We ran PBEsol ΔSCF on r²SCAN+rVV10 geometries on a Fe atom (in FeHS; bonded to S, and to 2 O of the surface) of the adsorbed product of the step O-Fe(C5H5)* + H2S → O-Fe(SH)* + CpH (earlier: FeCp2 binds at O-H and loses Cp as CpH) on α-cristobalite SiO2(101) with 4.9 single silanols per nm² (coverage 0.61 per nm²) (remark: its lab check passed, but had no case like this; its calibration, in a metal, may not carry over; the product may have lower forms; less sure, as electrons probably drifted into a level that the hole pulls down; about the mean of a spin-split line; functionals disagree widely; less sure for a transition metal in a compound) and found that its Fe 2p3/2 binding energy (referenced to the vacuum level of the adsorbate-free surface, calibrated to one measured line) is 715.27 eV.